According to SCAN, the (11-20) surface of SrLaAsS (R3m) (8.6 Å film) has a calculated bandgap energy of 1.24 eV. At the HSE06 hybrid DFT level, AuRbS₂(100) (Cmcm) (film thickness 8.5 Å) shows a calculated bandgap energy of 1.43 eV. According to DFT-LDA, Al₂Nb₃C(001) (P4₁32) (film thickness 8.8 Å) has a calculated bandgap energy of 0.00 eV. According to PBEsol+DMFT, a (010) film of PtNi2 (about 11 Å thick) has a calculated bandgap energy of 0.00 eV. According to DFT (PBEsol), PdCo₄Hf₅(101) (P4/mmm) (film thickness 9.2 Å) has a calculated bandgap energy of 0.00 eV. At the HSE03 level, an isolated sheet of Sn₄GeSe₁₀ (C2/m) (layer number N = 1) shows a calculated bandgap energy of 1.03 eV. According to DFT (PBEsol), NiCo₃Pt (Cm) has a calculated bandgap energy of 0.00 eV. According to r²SCAN50, Cd₃MgS₄ (P-4m2) has a calculated bandgap energy of 5.01 eV. At the HSE06 hybrid DFT level, SnPt₅ (C2/m) shows a calculated bandgap energy of 0.00 eV. At the PBEsol+DMFT level, thortveitite-type cobalt(II) pyrophosphate shows a calculated bandgap energy of 5.50 eV. According to HSE06+D3(BJ), LuYCl₂Br₄ (C2) has a calculated bandgap energy of 5.15 eV. According to r2SCAN meta-GGA, Ni₂CoSe₄(001) (C2/m) (film thickness 15.9 Å) has a calculated bandgap energy of 0.00 eV.